Computed values

We ran r2SCAN meta-GGA on the complex formed by the oxygen self-interstitial and silicon incorporated on the indium sublattice (O_i–Si_In) in bixbyite diindium trioxide (charge +1, C1 symmetry, atom: the defect's O, with 1 O and 1 Si as neighbours) and found that its bond angle O-O-Si is 122 degrees.